Simulation summary

PBEsol ΔSCF on r2SCAN+rVV10 geometries run on gaseous isopropoxodimethylaluminium dimer ([AlMe2(OiPr)]2), Al atom (bonded to 2 O and 2 C; one of 2 alike), isolated molecule (remark: its lab check passed, but lacked some of these elements; its calibration, in a metal, may not carry over) finished: Al 2p3/2 BE (vs. E_vac, one-point calibration to experiment) = 78.73 eV
r²SCAN run on N at the coincidence interface of Mo(110) with N-terminated WC-type TaN(0001), one solute atom per 1.05 nm², matched at 15:14 surface cells, rotated by 0.4°, TaN strained by 1.4% and -0.7% (remark: not checked against measurements; an idealized interface, with no sites tried inside the TaN; the fracture surfaces are metastable) finished: surface segregation energy of an interstitial solute from bulk Mo onto the TaN fracture surface (< 0 when bound) = 0.37 eV
PBE0-D3(BJ) run on gas-phase reaction AsF3 + NH3 → AsF2(NH2) + HF (remark: not checked against measurements) finished: molar enthalpy of reaction, Δ_rH_m, at 298 K = 39.7 kJ/mol, ΔrS(298 K, 1 bar) = 9 J/(mol K)
r2SCAN-D4//ωB97X-D3(BJ) run on gaseous VCp⁻, sextet, anion of: (cyclopentadienyl)vanadium (remark: a ground state's spin is unsure) finished: electronic energy of the quartet relative to the sextet = 0.32 eV
transition-state theory on r2SCAN+rVV10 with PBEsol's prefactor run on single Cu adatom on Ru(0001) with Al in a quarter of its top layer (remark: not checked against measurements; the slab's magnetism may be an artefact; the added element's arrangement is assumed) finished: single-path hopping rate in the most favorable direction at 25 °C = 9e+06 s⁻¹, single-path hopping rate in the most favorable direction at 100 °C = 1e+08 s⁻¹, single-path hopping rate in the most favorable direction at 250 °C = 1.7e+09 s⁻¹, single-path hopping rate in the most favorable direction at 400 °C = 8.1e+09 s⁻¹
GGA-PBEsol run on polar Pca2₁ Hf0.5Zr0.5O2 with cation-site fractions of 3.12% Sc and 3.12% Ta, stress-free, one quasi-random Hf15Zr15ScTaO64 cell, uniform polarization reversal with oxygen crossing the cation planes, through Pbcm (remark: not checked against measurements) finished: polarization switching barrier = 151.8 meV per formula unit, energy of the switched state relative to the initial state, with the dopant sites unchanged = 0.3 meV per formula unit, switched charge density along c divided by two (Ps) = 67.3 μC cm⁻²
rev-vdW-DF2//PBE0-D3(BJ) run on gas-phase reaction Sc(MeCp)3 → Sc(cyclo[C(CH2)CHCHCHCH])(MeCp) + MeCpH, MeCpH: 1-methylcyclopentadiene (remark: not checked against measurements) finished: 298 K enthalpy of reaction = 181.4 kJ/mol
r²SCAN run on wurtzite AlN alloyed with Dy at 4.17% of the cation sites, stress-free, one quasi-random Al46Dy2N48 cell (remark: not checked against measurements) finished: a-axis lattice constant = 3.136 Å, c-axis lattice constant = 5.012 Å
r2SCAN + Boltzmann transport with a constant relaxation time run on L10 CuAu (P4/mmm), r2SCAN structure (remark: this method missed its lab check on Hall coefficients for a constant mean free path; the lattice has imaginary phonons at 295 K in one or more functionals) finished: low-field ordinary Hall constant at 295 K for a field applied along the a direction (positive if hole-like) = -0.595 ×10⁻¹⁰ m³/C, normal Hall coefficient at 295 K in a weak magnetic field parallel to c (negative for n-type conduction) = -0.315 ×10⁻¹⁰ m³/C, orientationally averaged weak-field ordinary Hall coefficient at 295 K = -0.502 ×10⁻¹⁰ m³/C
r2SCAN+rVV10 run on amorphous Si3N4 with 4.3 NH2 and 4.3 NH per 100 Å² of surface, reaction N-H* + WCl5 → N-WCl4* + HCl at a full inhibitor layer of acetic acid (bound by AcOH + NH2* → C2H3O2* + NH3; 4.3 per nm²), 1.16 nm² cell (remark: not checked against measurements; its edge-sharing tetrahedra may be unusually reactive; one patch of a glass that a learned potential made; the slab has a lower form) finished: transition-state energy relative to the separated reactants = 0.66 eV, ETS − EIS, with the adsorbed state as initial state (IS) = 1.69 eV, transition-state energy difference between the inhibited and uninhibited surfaces (inhibited − uninhibited, each at its best site) = 2.10 eV, final-state energy with products adsorbed, relative to reactants at infinite separation = -0.72 eV, reaction energy to the fully separated products, referenced to the separated reactants = -0.16 eV
LC-ωPBE-D3(BJ)/SMD//B3LYP-D4 run on aqueous cleavage of the In-O bond of In(OH)2(H2O)-OSi(OH)3 (a cluster model of a silicate of In) by acid hydrolysis with H3O⁺, 3 further explicit waters, etchant at 1 mol/L, hydrolysis (remark: this method missed its lab check; the metal has fewer neighbors than in many solids, so may react far more easily than its film; the metal may hold too few waters; ωB97M-V's barriers on metals are below measured ones; forms with a further bridge, which can be much lower, were left out) finished: free energy of activation ΔG_act (25 °C, max. rise from reactants or any prior minimum) = 41.0 kJ/mol, log10 of the Eyring rate constant per bond (s⁻¹) at 25 °C and 1 M etchant = 5.6
PBE0-D3(BJ)//ωB97X-D3(BJ) run on gas-phase dissociative ionization e⁻ + TaF5(OMe2) → TaF5⁺ + Me2O + 2 e⁻ (remark: not checked against measurements) finished: reaction threshold energy from thermochemistry at 0 K = 14.27 eV